DFT results

Compound; Space group; Functional; Result; expt.
TlAgPdBr6; R3; HSE; calculated Eg^dir 1.17 eV; -
tetragonal SiO2 (silica); I4/m, #87; r²SCAN; formation energy -3.00 eV/atom; SiO2 (alpha, P3121): formation enthalpy -910.94 kJ/mol (298 K)
cubic potassium sodium antimonide (K2NaSb); F-43m, #216; r²SCAN+rVV10; net magnetic moment μ 0.00 μ_B/atom; -
orthorhombic strontium nickel tantalum oxide (Sr3NiTaO7); Cmcm, #63; r²SCAN+U; "ρ 6.50 g/cm^3; energy above the lowest-energy combination of other phases 8 meV per atom"; -
orthorhombic manganese tin sulfide (MnSnS2); Pmmn, #59; r²SCAN; "ρ 3.99 g/cm^3; cohesive energy per atom 3.82 eV/atom"; -
Mo5As4; I4/m; r²SCAN; B0 161 GPa; -
monoclinic La-Ru-Sn compound La2RuSn2; C2/m, #12; r²SCAN; "largest atom-resolved magnetic moment 0.14 Bohr magnetons; magnetization 0.04 T; unsigned degree of spin polarisation at EF 19 %; energetic preference for ferromagnetism over the lowest-lying alternative ordering 1 meV per magnetic atom"; -
monoclinic sodium magnesium aluminum sulfide (NaMg2AlS4); Cm, #8; HSE; calculated VBM–CBM gap 2.80 eV; -